Relaxed structures from a DFT study of Si on Mg's site in MgZn3Se4 (P-43m)

They can include metastable forms and reference structures, such as a clean host or a free molecule. Learned potentials proposed many of the starting structures, and made any amorphous part.

A periodic cell (Mg11Se48SiZn36), relaxed in r2SCAN:
96
Lattice="5.7376 11.4751 5.7376 5.7376 5.7376 -11.4751 -5.7376 11.4751 -5.7376" pbc="T T T"
Se 1.425 18.641 -15.773
Zn 2.875 17.162 -14.335
Se 1.461 15.735 -12.955
Se 4.247 24.424 -12.934
Zn 2.871 14.358 -11.492
Mg 0.012 17.223 -11.493
Zn 2.865 20.087 -11.489
Zn 2.859 8.609 -11.418
Se 4.278 10.033 -10.017
Se 1.478 12.953 -10.025
Se -1.457 15.753 -10.022
Se 4.277 15.752 -10.018
Se 1.475 18.687 -10.018
Se 4.273 21.482 -10.023
Se 7.194 24.425 -9.99
Zn 5.663 25.904 -8.681
Zn 5.682 8.612 -8.6
Zn -2.835 11.5 -8.646
Zn 2.865 11.489 -8.614
Zn 0.036 14.375 -8.627
Zn 5.746 14.364 -8.603
Zn 2.878 17.219 -8.62
Zn 8.599 17.161 -8.602
Zn 5.736 20.089 -8.613
Zn 2.872 22.963 -8.616
Se 4.26 7.2 -7.216
Se 1.477 10.009 -7.224
Se 7.202 9.995 -7.238
Se 4.277 12.947 -7.218
Se -1.421 12.965 -7.225
Se 7.216 15.732 -7.191
Se 1.486 15.765 -7.206
Se 10.036 18.645 -7.16
Se 4.272 18.686 -7.212
Se 1.476 21.483 -7.223
Se 7.236 21.464 -7.209
Se 4.281 24.432 -7.234
Si -4.834 12.384 -6.642
Zn 2.879 8.609 -5.759
Mg 0.028 11.485 -5.753
Zn -2.845 14.379 -5.765
Zn 2.873 20.087 -5.751
Mg 5.751 22.963 -5.77
Zn -2.878 8.605 -5.683
Mg 5.76 11.487 -5.75
Zn 2.884 14.349 -5.749
Zn 8.684 14.421 -5.652
Mg 0.016 17.238 -5.738
Mg 5.751 17.224 -5.743
Se 10.145 15.877 -4.404
Se 1.472 7.221 -4.288
Se -1.448 10.02 -4.282
Se 4.276 10.017 -4.289
Se 1.478 12.956 -4.278
Se 7.222 12.957 -4.277
Se -1.458 15.765 -4.28
Se 4.268 15.761 -4.274
Se 1.464 18.72 -4.25
Se 7.214 18.672 -4.251
Se 4.288 21.489 -4.293
Zn 0.018 2.903 -2.903
Zn 2.895 5.768 -2.9
Zn 0.008 8.605 -2.876
Zn 5.745 8.616 -2.892
Zn 2.877 11.482 -2.885
Zn 5.752 14.349 -2.883
Zn 0.001 14.35 -2.884
Zn 8.7 17.138 -2.949
Zn 2.862 17.22 -2.872
Zn -0.06 20.082 -2.86
Zn 5.743 20.079 -2.881
Se 1.482 4.325 -1.49
Se -1.468 7.217 -1.484
Se 4.283 7.222 -1.479
Se 1.47 10.021 -1.483
Se -1.475 12.947 -1.494
Se 4.27 12.954 -1.482
Se 1.464 15.744 -1.475
Se 7.222 15.76 -1.503
Se 4.243 18.716 -1.467
Se 1.43 21.518 -1.431
Mg 0.01 5.771 -0.011
Zn 2.865 8.613 -0.02
Mg 0.007 11.491 -0.007
Mg 5.747 11.485 -0.03
Zn 2.872 14.348 -0.012
Zn 8.622 14.364 -0.05
Mg 0.006 17.23 -0.008
Mg 5.751 17.227 -0.036
Se 4.273 10.018 1.448
Se 7.219 12.963 1.419
Se 4.277 15.764 1.441
Se 1.476 7.226 1.463
Se 1.491 12.946 1.479
Zn 2.872 5.749 2.865
Zn 2.87 17.218 2.852

A periodic cell (Mg11Se48SiZn36, charge +1, atomic moments summing to 0.7 μB), relaxed in r2SCAN:
96
Lattice="5.7376 11.4751 5.7376 5.7376 5.7376 -11.4751 -5.7376 11.4751 -5.7376" pbc="T T T"
Zn 2.881 11.463 -14.328
Zn 0.049 14.326 -14.313
Zn 2.867 17.17 -14.342
Se 1.468 15.75 -12.929
Se 4.267 24.415 -12.94
Zn 2.872 14.34 -11.463
Zn -2.855 14.351 -11.49
Mg -0.002 17.214 -11.459
Mg 5.737 17.226 -11.474
Zn 2.857 20.068 -11.478
Mg 5.736 22.938 -11.474
Zn 2.85 8.637 -11.412
Se 4.269 10.033 -10.003
Se 1.46 12.942 -10.014
Se -1.472 15.744 -10.007
Se 4.267 15.751 -10.009
Se 1.462 18.684 -10.002
Se 7.226 18.675 -9.984
Se 4.267 21.468 -10.012
Se 7.209 24.405 -9.999
Zn 2.848 5.788 -8.569
Zn -0.018 8.615 -8.589
Zn 5.68 8.621 -8.596
Zn -2.833 11.528 -8.623
Zn 2.855 11.494 -8.598
Zn 8.593 11.475 -8.618
Zn 5.725 14.348 -8.611
Zn 0.015 14.357 -8.616
Zn 2.861 17.213 -8.608
Zn 8.608 17.178 -8.598
Zn 5.73 20.07 -8.601
Zn 2.872 22.943 -8.618
Se 4.268 7.212 -7.186
Se 1.467 10.007 -7.209
Se 7.199 9.987 -7.229
Se 4.27 12.946 -7.206
Se -1.449 12.951 -7.205
Se 1.464 15.752 -7.202
Se 7.201 15.75 -7.195
Se 4.257 18.686 -7.201
Se 1.468 21.487 -7.214
Se 7.217 21.464 -7.199
Se 4.276 24.424 -7.222
Zn 8.598 14.338 -5.759
Zn -2.859 14.362 -5.794
Zn -2.842 8.587 -5.684
Zn 2.857 8.617 -5.723
Mg 0.015 11.476 -5.738
Mg 5.749 11.475 -5.744
Zn 2.867 14.345 -5.744
Mg -0.006 17.215 -5.723
Mg 5.722 17.219 -5.733
Si 11.47 17.202 -5.739
Zn 2.854 20.086 -5.74
Mg 5.732 22.941 -5.742
Se 1.459 7.204 -4.276
Se -1.457 10.012 -4.268
Se 4.271 10.013 -4.273
Se -4.327 12.908 -4.327
Se 1.472 12.946 -4.274
Se 7.219 12.958 -4.273
Se -1.492 15.727 -4.274
Se 4.259 15.751 -4.266
Se 10.039 15.786 -4.275
Se 7.191 18.688 -4.258
Se 4.254 21.486 -4.259
Se 1.459 18.698 -4.249
Zn 0.059 2.901 -2.884
Zn 2.877 5.756 -2.881
Zn 0.012 8.604 -2.865
Zn 5.728 8.607 -2.869
Zn 2.866 11.474 -2.875
Zn -0.005 14.331 -2.88
Zn 5.729 14.349 -2.878
Zn 2.855 17.207 -2.863
Zn -0.031 20.08 -2.869
Se 1.471 4.296 -1.467
Se -1.47 7.215 -1.47
Se 4.269 7.208 -1.466
Se 1.466 10.014 -1.469
Se -1.492 12.933 -1.491
Se 4.271 12.947 -1.477
Se 1.461 15.73 -1.469
Se 7.213 15.748 -1.48
Se 4.251 18.687 -1.459
Se 1.458 21.527 -1.431
Mg -0.001 5.762 0.001
Zn 2.864 8.611 -0.011
Mg 5.74 11.481 -0.013
Zn 2.871 14.333 -0.005
Mg 5.73 17.204 -0.003
Se 1.467 7.22 1.468
Se 4.275 10.015 1.467
Se 7.214 12.951 1.457
Se 4.273 15.727 1.482
Se 4.323 12.932 4.324

A periodic cell (Mg5Se24SiZn18, charge +2), relaxed in HSE06 with forces of up to 0.13 eV/Å left:
48
Lattice="-5.7376 -5.7376 5.7376 -5.7376 5.7376 5.7376 -5.7376 0 -11.4751" pbc="T T T"
Zn -8.613 0.118 -8.59
Se -7.226 1.517 -7.162
Zn -8.574 -2.845 -5.831
Si -11.465 -5.707 -5.743
Mg -5.755 0.015 -5.689
Zn -8.595 2.896 -5.639
Se -10.128 -4.377 -4.412
Se -7.237 -1.507 -4.286
Se -10.003 1.458 -4.28
Se -12.963 -1.437 -4.245
Zn -2.888 -0.077 -2.896
Zn -8.592 -0.021 -2.865
Zn -11.365 2.901 -2.881
Zn -5.724 2.85 -2.852
Zn -11.541 -2.847 -2.848
Se -7.219 -4.278 -1.519
Se -9.995 -1.519 -1.504
Se -4.307 -1.44 -1.468
Se -12.89 1.519 -1.519
Se -7.209 1.462 -1.471
Se -10.017 4.312 -1.446
Se -15.86 -1.297 -1.349
Mg -11.424 0.009 -0.051
Zn -8.597 -2.905 -0.009
Mg -5.772 0.01 0.033
Zn -8.598 2.867 -0.01
Se -1.337 -1.294 1.327
Se -12.888 -1.443 1.449
Se -7.179 4.311 1.429
Se -9.978 -4.279 1.5
Se -7.199 -1.518 1.487
Se -9.986 1.463 1.451
Se -4.303 1.517 1.499
Zn -5.654 -2.848 2.83
Zn -8.604 -0.02 2.845
Zn -11.469 2.85 2.835
Zn -14.305 -0.08 2.878
Zn -5.829 2.898 2.861
Se -4.236 -1.434 4.226
Se -9.959 -1.503 4.269
Se -7.191 1.456 4.262
Se -7.065 -4.382 4.397
Zn -8.601 2.894 5.618
Mg -11.442 0.017 5.673
Mg -5.73 -0.002 5.731
Zn -8.621 -2.848 5.808
Se -9.967 1.516 7.145
Zn -8.581 0.116 8.572

A periodic cell (Mg5Se24SiZn18), relaxed in HSE06:
48
Lattice="-5.7376 -5.7376 5.7376 -5.7376 5.7376 5.7376 -5.7376 0 -11.4751" pbc="T T T"
Se -7.259 1.457 -7.189
Se -10.08 4.294 -7.129
Si -10.59 -4.852 -6.62
Zn -8.602 -2.865 -5.732
Mg -11.464 0.022 -5.746
Mg -5.748 0.019 -5.728
Zn -8.625 2.844 -5.67
Se -10.09 -4.341 -4.291
Se -12.929 -1.464 -4.279
Se -7.206 -1.46 -4.26
Se -10.044 1.474 -4.229
Zn -5.748 -2.878 -2.858
Zn -8.628 -0.01 -2.861
Zn -11.579 2.954 -2.936
Zn -11.545 -2.891 -2.847
Zn -2.885 -0.074 -2.845
Zn -5.742 2.846 -2.848
Se -7.232 -4.299 -1.483
Se -10.017 -1.513 -1.472
Se -12.927 1.466 -1.467
Se -7.223 1.454 -1.451
Se -10.052 4.26 -1.457
Se -4.291 -1.49 -1.43
Zn -8.611 -2.896 0.013
Mg -11.463 -0.008 -0.017
Mg -5.735 0.013 0.019
Zn -8.637 2.861 0.001
Se -1.333 -1.317 1.33
Se -9.996 -4.294 1.504
Se -12.925 -1.472 1.47
Se -7.217 -1.468 1.462
Se -10.019 1.448 1.48
Se -4.284 1.462 1.527
Se -7.209 4.269 1.453
Zn -2.803 -0.092 2.804
Zn -5.741 -2.868 2.861
Zn -14.364 -0.071 2.878
Zn -8.61 -0.01 2.888
Zn -5.805 2.85 2.888
Se -7.187 -4.34 4.345
Se -9.999 -1.502 4.288
Se -4.274 -1.453 4.272
Se -7.242 1.472 4.305
Mg -11.47 -0.001 5.721
Zn -8.623 -2.89 5.807
Zn -8.541 2.952 5.833
Se -10.006 1.468 7.181
Zn -8.602 -0.003 8.598

A periodic cell (Mg5Se24SiZn18, charge -1, net moment 1 μB), relaxed in HSE06:
48
Lattice="-5.7376 -5.7376 5.7376 -5.7376 5.7376 5.7376 -5.7376 0 -11.4751" pbc="T T T"
Se -9.893 -1.364 -7.187
Se -7.221 1.477 -7.245
Mg -5.766 0.023 -5.775
Zn -8.548 -2.814 -5.713
Zn -8.621 2.852 -5.733
Se -12.783 4.413 -4.427
Se -10.041 1.474 -4.273
Se -9.943 -4.229 -4.231
Se -7.164 -1.427 -4.236
Zn -11.562 2.933 -2.951
Zn -11.477 -2.865 -2.874
Zn -8.626 0.021 -2.866
Zn -3.023 -0.035 -2.878
Zn -5.757 2.884 -2.862
Zn -5.764 -2.89 -2.823
Se -10.031 -1.445 -1.472
Se -12.943 1.475 -1.493
Se -7.225 1.486 -1.457
Se -10.05 4.261 -1.476
Se -7.266 -4.251 -1.426
Se -4.333 -1.491 -1.415
Mg -11.49 0.027 -0.012
Zn -8.64 2.878 0.006
Zn -8.594 -2.762 0.075
Mg -5.843 -0.046 0.054
Se -10.072 -4.241 1.424
Se -12.96 -1.453 1.451
Se -4.333 1.448 1.472
Se -10.044 1.48 1.479
Se -7.257 4.288 1.485
Se -7.156 -1.538 1.565
Zn -2.778 -0.029 2.727
Zn -8.592 -0.05 2.8
Zn -14.349 -0.025 2.904
Zn -5.79 2.846 2.87
Zn -5.05 -3.464 3.465
Se -7.467 -4.233 4.201
Se -10.085 -1.402 4.273
Se -7.251 1.468 4.258
Si -5.315 -5.153 5.159
Zn -8.733 -2.861 5.737
Mg -5.743 0.019 5.684
Mg -11.535 0.04 5.771
Zn -8.513 2.974 5.772
Se -7.162 -1.514 7.119
Se -9.904 1.427 7.11
Zn -8.537 -0.053 8.526
Se -9.973 -1.495 9.947

A periodic cell (Mg5Se24SiZn18, charge +1, net moment 1 μB), relaxed in HSE06:
48
Lattice="-5.7376 -5.7376 5.7376 -5.7376 5.7376 5.7376 -5.7376 0 -11.4751" pbc="T T T"
Se -7.202 1.486 -7.192
Zn -8.583 -2.848 -5.786
Mg -5.736 0.009 -5.718
Zn -8.587 2.879 -5.701
Se -10.047 -4.294 -4.32
Se -7.214 -1.474 -4.281
Se -10.003 1.47 -4.284
Zn -11.503 -2.844 -2.858
Zn -8.599 -0.001 -2.872
Zn -2.874 -0.026 -2.888
Zn -11.415 2.89 -2.877
Se -7.206 -4.264 -1.492
Se -10.002 -1.474 -1.482
Se -4.285 -1.445 -1.473
Se -12.915 1.499 -1.498
Se -7.203 1.47 -1.474
Se -10.005 4.297 -1.458
Zn -8.601 -2.875 -0.009
Mg -11.453 0.018 -0.024
Mg -5.753 0.007 0.003
Zn -8.596 2.872 -0.007
Se -1.409 -1.392 1.405
Se -7.188 4.3 1.442
Se -9.993 -4.266 1.476
Se -7.199 -1.479 1.47
Se -12.912 -1.447 1.453
Se -9.996 1.472 1.455
Se -4.283 1.488 1.468
Zn -5.693 -2.848 2.842
Zn -11.468 2.866 2.849
Zn -5.776 2.881 2.85
Zn -11.468 -2.87 2.872
Zn -14.32 -0.029 2.87
Zn -8.603 0 2.854
Zn -2.868 0.063 2.868
Se -4.252 -1.444 4.247
Se -7.158 -4.291 4.309
Se -9.991 -1.465 4.265
Se -7.193 1.469 4.263
Si -5.721 -5.715 5.72
Mg -11.459 0.022 5.709
Mg -5.729 0.009 5.726
Zn -8.602 2.887 5.673
Zn -8.621 -2.843 5.764
Se -7.204 -1.447 7.201
Se -9.982 1.495 7.174
Zn -8.586 0.054 8.583
Se -10.028 -1.421 10.028

A periodic cell (Mg5Se24SiZn18, charge -2), relaxed in HSE06:
48
Lattice="-5.7376 -5.7376 5.7376 -5.7376 5.7376 5.7376 -5.7376 0 -11.4751" pbc="T T T"
Se -7.269 1.453 -7.277
Se -9.981 -1.531 -7.18
Mg -5.792 0.01 -5.838
Zn -8.69 2.856 -5.806
Zn -8.532 -2.831 -5.708
Se -12.796 4.322 -4.37
Se -10.037 1.42 -4.315
Se -7.16 -1.417 -4.242
Se -9.873 -4.207 -4.132
Zn -8.602 0.048 -2.871
Zn -2.907 0.031 -2.934
Zn -11.521 2.835 -2.94
Zn -11.468 -2.819 -2.813
Zn -5.712 -2.841 -2.826
Se -10.019 -1.388 -1.46
Se -12.977 1.451 -1.499
Se -7.189 1.56 -1.549
Se -10.03 4.245 -1.502
Se -7.243 -4.197 -1.445
Se -4.232 -1.45 -1.446
Mg -5.751 0.076 -0.067
Mg -11.495 0.062 0.001
Zn -8.583 2.894 -0.016
Zn -8.601 -2.741 0.059
Se -10.114 -4.248 1.316
Se -12.981 -1.464 1.378
Se -7.185 -1.332 1.373
Se -10.038 1.549 1.431
Se -4.251 1.417 1.499
Se -7.186 4.279 1.462
Zn -11.415 -2.753 2.809
Zn -2.862 -0.15 2.795
Zn -8.668 -0.045 2.782
Zn -14.255 -0.071 2.929
Zn -5.697 2.883 2.922
Zn -5.354 -3.674 3.532
Se -7.782 -3.65 3.655
Se -10.101 -1.345 4.229
Se -7.228 1.447 4.229
Se -4.398 4.344 4.396
Si -5.745 -4.824 5.66
Mg -5.788 -0.062 5.684
Mg -11.492 0.058 5.719
Zn -8.516 2.883 5.779
Zn -7.908 -3.732 6.079
Se -7.197 -1.546 7.195
Se -9.934 1.41 7.213
Zn -8.647 -0.15 8.62

A periodic cell (Mg5Se24SiZn18, charge -4), relaxed in HSE06:
48
Lattice="-5.7376 -5.7376 5.7376 -5.7376 5.7376 5.7376 -5.7376 0 -11.4751" pbc="T T T"
Zn -8.569 -0.054 -8.582
Se -9.944 -1.433 -7.181
Se -7.073 1.36 -7.172
Mg -5.724 -0.095 -5.63
Zn -8.144 2.557 -5.284
Se -10.005 -4.19 -4.331
Se -7.291 -1.468 -4.259
Se -12.86 -1.316 -4.194
Se -9.955 1.417 -4.196
Zn -11.452 2.984 -2.972
Zn -11.409 -2.893 -2.879
Zn -5.803 -2.766 -2.904
Zn -2.777 0.142 -2.9
Zn -8.564 -0.065 -2.783
Zn -5.517 2.835 -2.511
Se -4.253 -1.312 -1.581
Se -12.985 1.804 -1.64
Se -9.981 4.315 -1.471
Se -7.269 -4.169 -1.449
Se -10.111 -1.377 -1.374
Se -7.188 1.452 -1.323
Se -14.341 -1.152 -0.531
Mg -11.998 -0.016 -0.186
Zn -8.667 -2.763 0.009
Zn -8.703 2.877 0.032
Mg -5.666 0.002 0.071
Se -1.335 -1.243 1.315
Se -10.195 1.459 1.395
Se -7.264 4.312 1.415
Se -10.019 -4.198 1.502
Se -7.291 -1.334 1.48
Se -4.185 1.493 1.46
Se -12.631 -1.481 1.937
Zn -14.418 0.059 2.77
Zn -5.709 -2.649 2.893
Zn -8.704 0.156 2.855
Zn -5.582 2.978 2.911
Se -7.182 1.539 4.222
Se -7.261 -4.03 4.254
Se -9.915 -1.29 4.473
Zn -5.668 -5.491 5.574
Zn -8.47 3.137 5.589
Mg -5.675 0.02 5.676
Mg -11.528 0.155 5.807
Zn -8.502 -2.709 5.882
Se -10.083 1.907 6.922
Zn -8.704 0.428 8.417
Si -10.366 -0.829 9.506

A periodic cell (Mg5Se24SiZn18, charge -3, net moment 1 μB), relaxed in HSE06 with forces of up to 0.10 eV/Å left:
48
Lattice="-5.7376 -5.7376 5.7376 -5.7376 5.7376 5.7376 -5.7376 0 -11.4751" pbc="T T T"
Se -7.218 1.47 -7.251
Zn -9.127 -3.231 -6.075
Mg -5.861 -0.053 -5.762
Zn -8.685 2.859 -5.822
Si -11.383 -4.732 -5.712
Se -12.815 4.302 -4.356
Se -12.841 -1.476 -4.301
Se -7.304 -1.515 -4.323
Se -10.018 1.47 -4.259
Se -9.855 -4.206 -3.928
Zn -5.81 -2.767 -2.866
Zn -8.552 0.006 -2.902
Zn -2.897 -0.019 -2.947
Zn -11.566 2.853 -2.901
Zn -11.455 -2.751 -2.755
Se -4.247 -1.468 -1.459
Se -12.993 1.404 -1.483
Se -7.179 1.551 -1.547
Se -7.215 -4.203 -1.386
Se -10.02 -1.324 -1.399
Se -10.054 4.22 -1.441
Mg -5.728 0.072 -0.071
Zn -8.595 2.851 -0.004
Zn -8.61 -2.742 0.08
Mg -11.52 0.079 0.071
Se -10.127 -4.272 1.323
Se -12.993 -1.477 1.417
Se -7.182 -1.312 1.379
Se -4.183 1.47 1.371
Se -7.173 4.242 1.441
Se -10.059 1.565 1.483
Zn -2.804 -0.046 2.736
Zn -11.4 -2.766 2.825
Zn -8.659 -0.035 2.801
Zn -5.631 2.848 2.867
Zn -14.244 -0.107 3.017
Se -7.7 -3.727 3.591
Zn -5.302 -3.607 3.58
Se -4.285 -1.314 4.183
Se -7.226 1.484 4.212
Se -10.05 -1.38 4.251
Se -4.34 4.295 4.306
Mg -11.457 0.03 5.734
Mg -5.747 0.045 5.692
Zn -8.529 2.887 5.796
Zn -7.768 -3.63 6.029
Se -9.933 1.402 7.221
Zn -8.603 -0.177 8.578

A periodic cell (Mg5Se24SiZn18, charge +2), relaxed in DD-RSH-CAM with forces of up to 0.13 eV/Å left:
48
Lattice="-5.7376 -5.7376 5.7376 -5.7376 5.7376 5.7376 -5.7376 0 -11.4751" pbc="T T T"
Zn -8.611 0.114 -8.591
Se -7.219 1.508 -7.157
Zn -8.574 -2.848 -5.829
Si -11.465 -5.703 -5.743
Mg -5.756 0.016 -5.687
Zn -8.596 2.895 -5.643
Se -10.134 -4.386 -4.417
Se -7.231 -1.5 -4.291
Se -12.955 -1.435 -4.253
Se -10.011 1.452 -4.287
Zn -2.887 -0.073 -2.896
Zn -8.592 -0.017 -2.865
Zn -11.369 2.901 -2.882
Zn -5.726 2.853 -2.853
Zn -11.538 -2.85 -2.849
Se -7.211 -4.282 -1.513
Se -10 -1.513 -1.498
Se -4.311 -1.432 -1.459
Se -12.886 1.509 -1.513
Se -7.204 1.458 -1.464
Se -10.026 4.32 -1.441
Se -15.87 -1.289 -1.339
Mg -11.423 0.009 -0.051
Zn -8.597 -2.905 -0.009
Mg -5.774 0.01 0.033
Zn -8.598 2.87 -0.01
Se -1.327 -1.288 1.316
Se -12.883 -1.435 1.44
Se -9.991 1.458 1.444
Se -7.17 4.319 1.423
Se -9.986 -4.283 1.494
Se -7.194 -1.512 1.482
Se -4.307 1.508 1.493
Zn -5.657 -2.851 2.83
Zn -8.603 -0.017 2.845
Zn -11.467 2.852 2.836
Zn -14.306 -0.076 2.877
Zn -5.825 2.898 2.861
Se -4.243 -1.431 4.234
Se -9.965 -1.497 4.275
Se -7.184 1.45 4.269
Se -7.059 -4.391 4.402
Zn -8.601 2.894 5.621
Mg -11.441 0.017 5.672
Mg -5.73 -0.003 5.731
Zn -8.62 -2.851 5.805
Se -9.974 1.507 7.14
Zn -8.583 0.113 8.573

A periodic cell (Mg5Se24SiZn18), relaxed in DD-RSH-CAM with forces of up to 0.11 eV/Å left:
48
Lattice="-5.7376 -5.7376 5.7376 -5.7376 5.7376 5.7376 -5.7376 0 -11.4751" pbc="T T T"
Se -7.255 1.452 -7.181
Se -10.091 4.306 -7.117
Zn -8.601 -2.865 -5.733
Mg -11.464 0.024 -5.746
Mg -5.748 0.02 -5.727
Zn -8.629 2.846 -5.668
Se -10.101 -4.354 -4.305
Se -12.923 -1.457 -4.286
Se -7.199 -1.454 -4.266
Se -10.051 1.468 -4.231
Zn -11.546 -2.894 -2.851
Zn -5.749 -2.879 -2.857
Zn -8.628 -0.009 -2.86
Zn -11.581 2.957 -2.937
Zn -2.881 -0.074 -2.843
Zn -5.743 2.846 -2.849
Se -7.229 -4.307 -1.48
Se -10.024 -1.511 -1.468
Se -12.918 1.459 -1.46
Se -10.059 4.265 -1.451
Se -4.298 -1.484 -1.423
Se -7.217 1.448 -1.445
Zn -8.611 -2.897 0.013
Mg -11.46 -0.009 -0.018
Mg -5.735 0.014 0.02
Zn -8.637 2.861 0.001
Se -1.321 -1.303 1.317
Se -7.201 4.275 1.445
Se -10 -4.302 1.501
Se -12.918 -1.465 1.461
Se -7.211 -1.461 1.456
Se -10.024 1.442 1.475
Se -4.291 1.457 1.523
Zn -2.801 -0.091 2.802
Zn -5.74 -2.867 2.86
Zn -14.367 -0.071 2.874
Zn -8.61 -0.01 2.889
Zn -5.806 2.853 2.891
Se -10.003 -1.5 4.294
Se -4.281 -1.445 4.28
Se -7.239 1.467 4.312
Se -7.174 -4.352 4.356
Si -4.856 -4.856 4.857
Mg -11.47 -0.001 5.717
Zn -8.62 -2.893 5.808
Zn -8.539 2.954 5.835
Se -10.014 1.46 7.171
Zn -8.603 0.001 8.598

A periodic cell (Mg5Se24SiZn18, charge -1, net moment 1 μB), relaxed in DD-RSH-CAM:
48
Lattice="-5.7376 -5.7376 5.7376 -5.7376 5.7376 5.7376 -5.7376 0 -11.4751" pbc="T T T"
Se -9.897 -1.351 -7.193
Se -7.21 1.472 -7.23
Mg -5.761 0.018 -5.774
Zn -8.569 -2.821 -5.723
Zn -8.628 2.834 -5.728
Se -10.046 1.46 -4.264
Se -9.942 -4.225 -4.216
Se -7.16 -1.431 -4.243
Zn -11.47 -2.853 -2.85
Zn -8.624 0.011 -2.864
Zn -3.017 -0.032 -2.894
Zn -11.573 2.937 -2.948
Zn -5.761 2.87 -2.857
Se -12.941 1.476 -1.486
Se -10.054 4.252 -1.463
Se -7.255 -4.262 -1.429
Se -4.341 -1.479 -1.428
Se -10.014 -1.442 -1.434
Se -7.22 1.462 -1.441
Mg -11.499 0.023 -0.011
Zn -8.645 2.86 0.01
Zn -8.569 -2.784 0.092
Mg -5.823 -0.048 0.059
Se -10.08 -4.248 1.42
Se -12.96 -1.462 1.45
Se -10.032 1.442 1.476
Se -4.333 1.457 1.46
Se -7.249 4.29 1.472
Se -7.107 -1.555 1.584
Zn -2.774 -0.014 2.718
Zn -8.577 -0.072 2.823
Zn -14.353 -0.039 2.907
Zn -11.491 2.835 2.906
Zn -5.793 2.847 2.866
Zn -5.223 -3.344 3.35
Se -7.475 -4.242 4.215
Se -10.092 -1.41 4.277
Se -7.244 1.464 4.265
Si -5.252 -5.116 5.128
Zn -8.721 -2.84 5.747
Mg -5.737 0.024 5.684
Mg -11.53 0.038 5.763
Zn -8.52 2.983 5.765
Se -7.042 4.421 7.037
Se -7.153 -1.495 7.134
Se -9.917 1.432 7.102
Zn -8.556 -0.032 8.542
Se -9.973 -1.505 9.946

A periodic cell (Mg5Se24SiZn18, charge -2), relaxed in DD-RSH-CAM:
48
Lattice="-5.7376 -5.7376 5.7376 -5.7376 5.7376 5.7376 -5.7376 0 -11.4751" pbc="T T T"
Se -7.272 1.448 -7.278
Se -9.989 -1.514 -7.176
Mg -5.799 0.008 -5.847
Zn -8.692 2.857 -5.804
Zn -8.538 -2.834 -5.711
Se -12.785 4.335 -4.382
Se -7.152 -1.415 -4.252
Se -10.043 1.408 -4.322
Se -9.872 -4.219 -4.13
Zn -8.602 0.044 -2.871
Zn -2.917 0.029 -2.944
Zn -11.522 2.833 -2.944
Zn -11.467 -2.821 -2.813
Zn -5.71 -2.845 -2.825
Se -12.977 1.445 -1.498
Se -7.184 1.552 -1.544
Se -10.038 4.242 -1.493
Se -7.236 -4.206 -1.438
Se -10.022 -1.384 -1.445
Se -4.238 -1.442 -1.439
Mg -5.749 0.08 -0.067
Mg -11.499 0.063 -0.001
Zn -8.583 2.886 -0.01
Zn -8.592 -2.745 0.071
Se -10.126 -4.262 1.301
Se -12.966 -1.465 1.375
Se -7.154 -1.335 1.376
Se -10.041 1.526 1.432
Se -4.268 1.422 1.494
Se -7.179 4.287 1.456
Zn -11.402 -2.761 2.817
Zn -8.656 -0.06 2.794
Zn -2.867 -0.149 2.786
Zn -14.25 -0.08 2.935
Zn -5.699 2.889 2.925
Zn -5.359 -3.648 3.507
Se -7.79 -3.648 3.645
Se -7.222 1.444 4.235
Se -10.097 -1.351 4.259
Se -4.412 4.361 4.412
Si -5.732 -4.818 5.664
Mg -5.792 -0.059 5.683
Mg -11.49 0.06 5.722
Zn -8.513 2.888 5.777
Zn -7.928 -3.711 6.072
Se -7.193 -1.534 7.189
Se -9.936 1.411 7.196
Zn -8.654 -0.148 8.619

A periodic cell (Mg5Se24SiZn18, charge -3, net moment 1 μB), relaxed in DD-RSH-CAM with forces of up to 0.11 eV/Å left:
48
Lattice="-5.7376 -5.7376 5.7376 -5.7376 5.7376 5.7376 -5.7376 0 -11.4751" pbc="T T T"
Se -7.237 1.485 -7.265
Zn -8.962 -3.019 -5.897
Mg -5.878 -0.051 -5.819
Zn -8.696 2.875 -5.827
Si -11.334 -4.606 -5.697
Se -7.31 -1.534 -4.364
Se -4.415 1.42 -4.432
Se -12.808 4.303 -4.392
Se -12.863 -1.42 -4.263
Se -10.026 1.461 -4.279
Se -9.836 -4.201 -3.879
Zn -2.91 -0.061 -2.97
Zn -5.818 -2.836 -2.887
Zn -8.593 -0.026 -2.915
Zn -11.586 2.84 -2.918
Zn -11.464 -2.746 -2.755
Se -7.188 1.5 -1.562
Se -4.288 -1.483 -1.489
Se -13.005 1.436 -1.452
Se -7.209 -4.243 -1.382
Se -10.007 -1.344 -1.374
Se -10.07 4.184 -1.433
Mg -5.724 0.07 -0.083
Zn -8.604 2.796 -0.005
Zn -8.594 -2.782 0.107
Mg -11.531 0.073 0.051
Se -4.19 1.497 1.332
Se -12.972 -1.482 1.422
Se -7.149 -1.327 1.373
Se -7.181 4.221 1.411
Se -10.05 1.493 1.488
Zn -2.792 -0.022 2.677
Zn -11.386 -2.8 2.835
Zn -8.622 -0.084 2.84
Zn -5.628 2.844 2.851
Zn -14.252 -0.155 3.029
Se -7.69 -3.787 3.577
Zn -5.285 -3.494 3.575
Se -4.257 -1.267 4.175
Se -7.221 1.479 4.216
Se -10.057 -1.406 4.28
Se -4.378 4.303 4.322
Mg -11.449 0.026 5.749
Mg -5.759 0.047 5.69
Zn -8.55 2.889 5.784
Zn -7.782 -3.558 6.004
Se -9.956 1.432 7.224
Zn -8.644 -0.134 8.625
